Calculated properties

PBEsol+D3(BJ) run on CaTlO6I in P312 (remark: doubtful: it includes the strain energy of another functional's geometry) finished: formation energy = -1.31 eV/atom
PET-MAD-S 1.6 (machine-learned potential) run on SrCu2S2 in I4/mmm finished: formation energy = -1.10 eV/atom
HSE06 run on SnPtO4 in Cmmm (remark: doubtful: it includes the strain energy of another functional's geometry) finished: formation energy = -1.11 eV/atom
AM05 run on Al5As4Sb in I-4m2 finished: formation energy = -0.32 eV/atom
HSE06 run on MgY2GeO6 in R-3 finished: formation energy = -2.99 eV/atom
r2SCAN+D3(BJ) run on RaIn2Br6 in R3 finished: formation energy = -1.55 eV/atom
LDA run on CaYPt2 in Amm2 (remark: doubtful: it includes the strain energy of another functional's geometry) finished: formation energy = -1.05 eV/atom
PBEsol run on Pb3Nb2O8 in R-3m finished: formation energy = -1.94 eV/atom
LDA run on CoPdAu2In in P3m1 (remark: not the ground state; doubtful: it includes the strain energy of another functional's geometry) finished: formation energy = 0.17 eV/atom
RPA@r2SCAN run on HfTi2C2N in P3m1 finished: formation energy = -1.25 eV/atom
HSE06 run on MgHgTe2 in P3m1 finished: formation energy = -0.65 eV/atom
BLYP run on Y2PdAg in Amm2 (remark: doubtful: it includes the strain energy of another functional's geometry) finished: formation energy = -0.69 eV/atom
MACE-MPA-0 (machine-learned potential) run on ordered BeCd0.5Zn0.5Se2 in P3m1 finished: formation energy = -0.65 eV/atom
r²SCAN run on RbZn4P2Bi in R-3m finished: formation energy = -0.25 eV/atom
PET-OMAD-S (machine-learned potential) run on ordered Ge0.8Sn0.2Se0.6Te0.4 in R3m finished: formation energy = -0.22 eV/atom
r2SCAN+rVV10 run on PbSnS2 in Amm2 finished: formation energy = -0.64 eV/atom
PET-OMAD-S (machine-learned potential) run on ordered Mg0.25Cd0.75S0.5Te0.5 in Fmm2 finished: formation energy = -0.62 eV/atom
PET-OMat-S (machine-learned potential) run on YGaN2 in P3m1 finished: formation energy = -0.88 eV/atom
rMS-RPBEl run on Mn3Pt in Pm-3m (remark: doubtful) finished: formation energy = -0.03 eV/atom
PBEsol run on NbPt3 in P6_3/mmc finished: formation energy = -0.67 eV/atom
SevenNet-l3i5 (machine-learned potential) run on CdInSbSe in R3m finished: formation energy = -0.38 eV/atom
MACE-MPA-0+D3(BJ) (machine-learned potential) run on LaY2Cu3O6 in C2/m finished: formation energy = -2.47 eV/atom
BEEF-vdW run on tetragonal lanthanum vanadate in I4_1/amd finished: formation energy = -3.13 eV/atom
HSE06 run on ordered Ba0.5Sr0.5Zn2 in Imm2 (remark: doubtful: it includes the strain energy of another functional's geometry) finished: formation energy = -0.18 eV/atom